| Compound | Symmetry | Theory | Permittivity at 633 nm (ε1) | Permittivity at 633 nm (ε2) |
|---|---|---|---|---|
| tetragonal Ca₂LaCBi | P4/mmm, No. 123 | r²SCAN+rVV10 | 10 | 7.4 |
| trigonal Li₇Pb₂ | P3̄m1, No. 164 | DFT-r2SCAN | -5.9 | 13 |
| ErNiGa4 | Cmcm | DFT-r2SCAN | -3.2 | 28 |
| Ru4RhAl5 | P4/mmm | DFT-r2SCAN | -2.7 | 5.5 |
| tetragonal V₄Ru₄Rh₅ | I4/m, No. 87 | DFT-r2SCAN | -7.5 | 51 |
| monoclinic TaSe₃ | P2₁/m, No. 11 | r²SCAN+rVV10 | 3.2 | 5.6 |
| tetragonal Tl₂CuAuSe₄ | I4̄, No. 82 | r²SCAN+rVV10 | 3.0 | 8.3 |
| monoclinic Hf₂ZrBi | P2₁/m, No. 11 | DFT-r2SCAN | 2.8 | 18 |
| orthorhombic BaPtInSn₂ | Imm2, No. 44 | DFT-r2SCAN | -1.5 | 18 |
| orthorhombic Nb₂Ru₃Al | Cmmm, No. 65 | DFT-r2SCAN | 18 | 25 |
| tetragonal Zr₃Cu₂ | P4/mmm, No. 123 | DFT-r2SCAN | -4.9 | 18 |
| orthorhombic YIrIn₄ | Pmma, No. 51 | DFT-r2SCAN | -0.67 | 33 |
| hexagonal TbNi₄B | P6/mmm, No. 191 | DFT-r2SCAN | -6.2 | 27 |
| tetragonal Zr₂Ni₂Al | P4/mbm, No. 127 | DFT-r2SCAN | 2.7 | 22 |
| monoclinic Sr₂PtZnN | P2₁/m, No. 11 | DFT-r2SCAN | 8.5 | 8.3 |
| tetragonal UCo₄B₄ | P4₂/nmc, No. 137 | DFT-r2SCAN | 5.3 | 28 |